DFT results

r²SCAN predicts that diffusion of Fe along the boundary of a Σ7 (321)[-111] symmetric tilt bicrystal of fcc Al (remark: this method missed its lab check; metastable, as the host can rebuild around the defect) has a diffusion barrier of the Fe_AlV_Al pair along [-111] of 1.25 eV and a diffusion barrier of the Fe_AlV_Al pair along [1-45] of 1.25 eV.